Calculated properties

transition-state theory on r²SCAN+rVV10 run on hydroxylated α-cristobalite SiO2(101) (single silanols, 4.9 OH/nm²), reaction Ga-O-H* + GaMe3 → Ga-O-GaMe2* + CH4 (next cycle's ligand exchange; following O-H* + GaMe3 → O-GaMe2* + CH4 and then O-GaMe2* + H2O → O-GaMe(OH)* + CH4 and then O-GaMe(OH)* + H2O → O-Ga(OH)2* + CH4; the grafted Ga is bonded to one O and one OH of the surface), 1.63 nm² supercell (remark: this method missed its lab check on barriers; a higher saddle may lie on the way; a lower path may exist; the starting surface has a lower form) finished: log10(k/s⁻¹) from the adsorbed state at 300 °C = 5.4, log10(k/s⁻¹) from the adsorbed state at 400 °C = 6.6